1. ordered ZnSnAs₀.₂₅P₁.₂₅Sb₀.₅ in P1: HSE06 hybrid DFT (remark: doubtful: it includes the strain energy of another functional's geometry) mixing energy relative to Zn₂Sn₂As₃Sb and Zn₂Sn₂P₃Sb in the C2 structure -0.603 meV/atom